Task: estimate the GGA-PBEsol result for TaPt3 (Pm-3m).
Answer: lowest zone-centre optic mode frequency (negative when imaginary) 104.1 1/cm

Task: estimate the HSE06+D3 result for gamma-GaSe (R3m) (sheared by +3% between the [11-20] and [1-100] axes).
Answer: lowest zone-centre optic mode frequency (negative when imaginary) 57.54 1/cm

Task: estimate the HSE result for CaAuMnSi2 (I-4m2).
Answer: lowest zone-centre optic mode frequency (negative when imaginary) 95.37 1/cm

Task: estimate the DFT-LDA result for Sb2OSe2 (C2/m).
Answer: lowest zone-centre optic mode frequency (negative when imaginary) 48.42 1/cm